At the r2SCAN+rVV10 level, WGd6O12 (R-3) (face: (2 1 1)) shows a surface energy γ of the (211) face with its energetically favored termination of 1.14 J/m².